First-principles data

compound; case; method; remark; E_seg,min (from a substitutional site in bulk WSi₂, negative if bound) [eV]
As substituting for Si at the (103)[010] symmetric tilt grain boundary in C11b WSi2; one solute atom per 1.00 nm²; DFT (PBEsol); not checked against measurements; -0.31
As in place of Si at the WSi₂(110) (tetragonal) / TiN(111) (Ti-terminated) coincidence interface; 1 solute per 0.71 nm², 4:9 surface unit cell match, twist angle 0.2°, TiN strain 1.2% and 0.4%; RPBE; "not checked against measurements; an idealized interface, with no sites tried inside the TiN"; -0.60